Computed values

tetragonal LiBaPb3 (I4mm, No. 107)
functional: GGA-PBEsol
phonon-limited resistivity along the most conductive direction at 300 K: 22.53 uOhm cm
ratio of the largest to the smallest principal resistivity: 8.26
phonon contribution to the electrical resistivity at 77 K (Ziman formula): 7.48 uOhm cm
phonon-limited TCR at 300 K: 0.34 % per K
Drude relaxation time at 300 K: 7.3 fs
ħω_p (PBEsol): 4.59 eV

orthorhombic Cu2ZnSnSe4 (CZTSe) (Pmm2, No. 25)
functional: r²SCAN+rVV10
enthalpy of formation: -0.4 eV per atom
experiment: Cu2ZnSnSe4 (I-4): formation enthalpy -391.91 kJ/mol (298 K, calorimetry from elements)

orthorhombic TlVO2F2 (Ama2, No. 40)
functional: r²SCAN
mean atomic volume: 16 Å3/atom

rhombohedral Cs2BiReO6 (R3m, No. 160)
functional: r²SCAN
computed band gap: 2.5 eV

cubic AuSiBi (P2_13, No. 198)
functional: r²SCAN
mean atomic volume: 22 Å3/atom

orthorhombic KCd2 (Imma, No. 74), temperature: 100
functional: self-consistent phonons (a learned potential corrected by r²SCAN, on DFT's structure as the potential relaxed it when warm)
lowest static mode wavenumber in the superlattice at 100 K from SCPH using an r2SCAN-corrected machine-learned force field: 23 cm⁻¹
static ω of the softest cell-doubling phonon (T = 100 K, SCPH, r²SCAN-corrected ML potential): 25 cm⁻¹
lowest static optical phonon frequency at Γ (SCPH, r²SCAN-corrected potential, 100 K): 47 cm⁻¹
anharmonicity measure σ at 100 K from SCPH with an r2SCAN-corrected potential: 0.23
mean atomic volume at 100 K by SCPH with an r²SCAN-corrected machine-learned force field: 31.54 Å3/atom
SCPH lattice vibrational free energy at 100 K (r2SCAN-corrected machine-learned force field): 2.5 meV/atom

orthorhombic Y2AlSi2 (Immm, No. 71)
functional: r²SCAN
line resistivity at 8 nm linewidth and 300 K (square cross-section, r2SCAN): 26.7 uOhm cm

ThCr2Si2-type YIr2Si2
functional: r²SCAN
net magnetization: 0.0 μB per atom